Calculations on gaseous Te(SiH3) (name: (silyl)tellurium) with ωB97M-V//ωB97X-D3(BJ) (remark: not checked against measurements) yield a vertical ionization energy of 8.71 eV, a first adiabatic ionization energy of 8.53 eV, a VEA of 2.21 eV, an adiabatic electron affinity (EA_a) of 2.32 eV and an E(neutral) − E(anion) at the anion's equilibrium geometry of 2.46 eV. With rev-vdW-DF2 on r2SCAN+rVV10 geometries, we obtain for single Li atom on free-standing monolayer 1H-MoSe2 with a single Mo vacancy (remark: the same calculation in r2SCAN+rVV10 missed its lab check) a binding strength at the deepest site, measured from the isolated atom (positive if bound) of 3.84 eV and an energy at the most stable site relative to an adatom on the pristine sheet of -2.44 eV. Calculations on Heusler Cu2ZrAl (orientation-averaged, single crystal, diffuse surface scattering (p = 0)) with r2SCAN + a Boltzmann size-effect model (remark: not checked against measurements; its bulk resistivity comes from a calculation that missed its lab check) yield a 295 K resistivity of a square nanowire, 5 nm × 5 nm cross-section of 41.3 micro-ohm cm, a 295 K resistivity of a square nanowire, 10 nm × 10 nm cross-section of 28.6 micro-ohm cm, a 295 K resistivity of a square nanowire, 20 nm × 20 nm cross-section of 22.4 micro-ohm cm and a 295 K resistivity of a square nanowire, 50 nm × 50 nm cross-section of 18.9 micro-ohm cm. Calculations on Cl_i in amorphous InGaZnO4 generated with a cooling rate of 3 K/ps (at a site where it relaxes in charge state -1 to a chloride ion with one Cl–Ga bond of 2.56 Å and two Cl–Zn bonds of 2.78 and 2.79 Å, Fermi level at the CBM, relative to ½Cl2) with HSE06 hybrid DFT (remark: a learned potential made the glass; not checked against measurements; one site in one model) yield a ΔE_f (charge -1) of -0.63 eV. Calculations on polar orthorhombic (Pca21) ZrO2 with Ce on 18.8% of the cation sites (stress-free, one quasi-random Zr26Ce6O64 cell) with DFT-LDA yield an a lattice parameter of 5.248 Å, a b-axis length of 5.102 Å and a cell parameter c of 5.119 Å. With transition-state theory on RPBE//r2SCAN+rVV10, we obtain for the ligand transfer F* + SiHCl(CH3)2 → H* + SiFCl(CH3)2, which hands H to a top In atom (originally bonded to 3 O and 3 F) on bixbyite-structure In2O3(111) fluorinated to 3.4 F per nm² (simulation cell with a 1.78 nm² cross-section parallel to the surface) (remark: r2SCAN+rVV10 missed its lab check on barriers) a common logarithm of the reaction frequency per free site in s⁻¹ at 150 °C, gas supplied at 1 Torr of -17.6, a common logarithm of the reaction frequency per free site in s⁻¹ at 250 °C, gas supplied at 1 Torr of -14.2 and a common logarithm of the reaction frequency per free site in s⁻¹ at 350 °C, gas supplied at 1 Torr of -11.8. Calculations on Y2Ni2In (Cmmm) (after r2SCAN structural relaxation, unit cell with c < a < b) with r2SCAN meta-GGA yield an average Fermi velocity of 5.60 ×10⁵ m/s. Calculations on a pair made of a N-for-O substitution and a vacant O site (NO–VO) in monoclinic HfO2 (charge 0, spin 1/2, on the O site with 4 Hf at a mean 2.20 Å and the O site with 3 Hf at a mean 2.08 Å, about C1 symmetry, nucleus: O with 4 Hf at 2.15 to 2.28 Å, 6.05 Å from the atom with the most spin) with HSE06 hybrid DFT yield an isotropic part of the ¹⁷O hyperfine tensor of -9.48 MHz, a uniaxial hyperfine constant b of the oxygen-17 nucleus (A∥ = a + 2b) of -1.03 MHz, a ¹⁷O C_Q of -0.98 MHz, an EFG asymmetry parameter η of 0.50, an atomic spin population (Voronoi partitioning) of 0.007 electrons and a s-orbital spin population in the atom's PAW sphere of 0.001 electrons. With harmonic transition-state theory on RPBE//rev-vdW-DF2, we obtain for the reaction Ru(PhEt)(chd)* → Ru(cyclo[CH2CHCHCHCHCH])(PhEt)* + H* on Ru(0001) precovered with 3.8 NH per nm² (1.59 nm² cell, PhEt: ethylbenzene, chd: 1,3-cyclohexadiene) (remark: may be too fast, as any rise to the separated fragments isn't counted; the reactant is unbound in this method, so this means little) a 200 °C forward rate constant, log10(k/s⁻¹) of 7.9, a 300 °C forward rate constant, log10(k/s⁻¹) of 8.8 and a 400 °C forward rate constant, log10(k/s⁻¹) of 9.4. Calculations on Ti(CH3C(CH2)CH3)(N(CH3)2)2Cl adsorbed on Al-terminated Al3Ti(110) with rev-vdW-DF2 yield a d_min(Ti_ads-Ti_surf) of 2.79 Å, a shortest interfacial Ti–Al bond, adsorbate Ti to surface Al of 2.79 Å, a shortest interfacial C–Al bond, adsorbate C to surface Al of 2.09 Å, a shortest interfacial N–Al bond, adsorbate N to surface Al of 1.96 Å, a shortest interfacial Cl–Al bond, adsorbate Cl to surface Al of 2.44 Å and a d(Ti–C) in the adsorbate of 2.23 Å. Calculations on the aqueous cleavage of the Si-Ge bond of Si(OSiH3)(GeH3)2-GeH3 (a cluster model of SiGe under its native oxide) by OH⁻ (3 further explicit waters, etchant at 1 mol/L, associative path) with ωB97M-V/C-PCM//B3LYP-D4 (remark: this method missed its lab check) yield a reactant-complex free energy at 25 °C, referenced to the free reactants of 44.8 kJ/mol, a free energy of intermediate 1 (adduct) at 25 °C with respect to the separated reactants of -7.8 kJ/mol, a G_rel(TS2) at 25 °C (Si–Ge bond rupture, isolated reactants = 0) of -8.1 kJ/mol, a Gibbs free energy of the second intermediate (bond cleaved, new group on the central atom) relative to the separated reactants at 25 °C of -26.6 kJ/mol, a G(TS3, H transfer) − G(isolated reactants) at 25 °C of -14.3 kJ/mol and a relative free energy of the product complex (PC) at 25 °C, with the sum of the isolated reactants set to zero of -94.6 kJ/mol. Calculations on an In-for-Y substitution (InY) in cubic Y2O3 (Ia-3) (at the 8a Wyckoff position with 6 O nearest neighbours, average distance 2.28 Å) with DD-RSH-CAM (remark: this charge state isn't settled) yield a d_NN(In–O) at q = +2 of 2.08 Å, a Δr(In) from the lattice site, q = +2 of 0.35 Å, a d_NN(In–O) at q = +1 of 2.14 Å, a Δr(In) from the lattice site, q = +1 of 0.15 Å, a d_NN(In–O) at q = 0 of 2.22 Å and a Δr(In) from the lattice site, q = 0 of 0.00 Å. With r2SCAN+rVV10, we obtain for nitrogen-doped polar orthorhombic HfO2 (space group Pca2_1), N on 3.12% of anion sites, compensating V_O on 1.56% of O sites (+2% biaxially strained (111) film, modeled with a cell of Hf32O61N2) a unit-cell volume per cation site of 34.02 Å^3, a mean displacement of the anions along the polar axis from the cubic fluorite positions of 0.255 Å and a (σ_xx + σ_yy)/2 with z along the plane normal, tensile positive of 7.2 GPa. Calculations on the Cl-loss channel forming MoCl2Br2⁻ in DEA to gaseous MoCl3Br2 with PBE0-D3(BJ)//ωB97X-D3(BJ) (remark: not checked against measurements) yield a thermochemical threshold at 0 K of -0.91 eV. With r2SCAN+rVV10, we obtain for Cl-covered Si(100) at 3.4 Cl atoms/nm², starting from the clean p(2×2) buckled-dimer surface (simulation cell with a 1.18 nm² cross-section parallel to the surface) a number of severed backbonds in the slab cell of 0.0. Calculations on the aqueous equilibrium [Cu(C2H4NO2)(H2O)4]⁺ + C2H4NO2⁻ ⇌ [Cu(C2H4NO2)2(H2O)] + 3 H2O (ligand, in any protonation state: glycinate) with PBE0-D3(BJ)/SMD//B3LYP-D4 with 12 explicit outer waters (remark: the same calculation in ωB97M-V/SMD missed its lab check; the method's mean absolute error on like measurements is 2.2 log units) yield a decadic logarithm of the complexation constant at 25 °C of 8.8.